Calculated properties

r2SCAN+U, with Eu²⁺ and U = 5 eV run on Eu2SF2 (space group P-3m1) finished: r2SCAN+U energy of the lowest unoccupied 4f state = 11.9 eV, r2SCAN+U energy of the highest occupied 4f state = 1.4 eV
r2SCANh run on MoO(P2O7) (space group P1) finished: V/N = 13.7 Å³ per atom
DFT (r2SCAN) run on TiTaB4 (space group Pmma) finished: total magnetic moment per atom = 0.00 μ_B/atom
DFT (r2SCAN) run on Pt2PaY (space group Pmmn) finished: modulus of volume elasticity = 133 GPa, G-modulus = 38 GPa, modulus of elasticity in tension = 105 GPa
DFT-PBE run on Al9Pd8Sr2 (space group R-3m) finished: total magnetic moment per atom = 0.00 μ_B/atom
r2SCAN+U run on LiVSi2O6 (space group P21/c) finished: calculated bandgap energy = 1.81 eV
r2SCAN+U run on CrMnNiO4 (space group Imma) (remark: the magnetic order is undecided) finished: total magnetic moment per atom = 0.29 μ_B/atom
r2SCAN+rVV10 run on BaGdTh2As4 (space group Imma) finished: heat of formation = -1.58 eV/atom